Calculated properties

Li5Cr3O8 (P1, #1) (gap: HSE06, wavelength: 589, thickness: 500) was studied in r2SCAN+U with independent particles and HSE06's gap, at long wavelengths, where its long-wave refractive index by independent particles equals 2.42 and its long-wave birefringence by independent particles equals 0.318.

Within r2SCAN with independent particles and G0W0's gap, at long wavelengths, LiSrP (P6_3/mmc, #194) (gap: G0W0, wavelength: 589, thickness: 500) is found to have a long-wave refractive index by independent particles of 2.53 and a long-wave birefringence by independent particles of 0.193.